formula & symmetry & theory & result \\
\hline
Mn2Au4Zn3 & C2/m & HISS & mean density of states in a window of roughly ±0.2 eV centred on E$_F$ 0.236 states/eV per atom; spin polarization around the Fermi energy -8.86 %; largest single-site spin moment (m$_{max}$) 4.553 μ_B \\
Ir$_6$VHf & Fm$\bar{3}$m & PBEsol & mean density of states in a window of roughly ±0.2 eV centred on E$_F$ 0.534 states/eV per atom \\